DFT results

AgMg5O6 in C2/m; r2SCAN; mean Ag Bader volume 13.8 Å³; mean Mg Bader volume 4.6 Å³; mean O Bader volume 13.8 Å³
Ru3FeY2 in R-3m; r2SCAN; mean Y Bader volume 14.5 Å³; mean Fe Bader volume 14.4 Å³; mean Ru Bader volume 20.4 Å³
PtY2Si3 in Fmmm; r2SCAN; mean Y Bader volume 15.3 Å³; mean Pt Bader volume 28.2 Å³; mean Si Bader volume 19.4 Å³
Ru5Sc6As in Immm; r2SCAN; mean Sc Bader volume 10.1 Å³; mean Ru Bader volume 23.0 Å³; mean As Bader volume 23.8 Å³